Calculated properties

Compound, Symmetry, Functional, Result
Ba4Y3F17, P1, DFT (r2SCAN), average atomic basin volume of barium from Bader analysis 22.6 Å³; average atomic basin volume of yttrium from Bader analysis 11.7 Å³; average atomic basin volume of fluorine from Bader analysis 13.7 Å³
Y5GaSe4, I4/m, DFT (r2SCAN), average atomic basin volume of yttrium from Bader analysis 16.3 Å³; average atomic basin volume of gallium from Bader analysis 34.5 Å³; average atomic basin volume of selenium from Bader analysis 32.1 Å³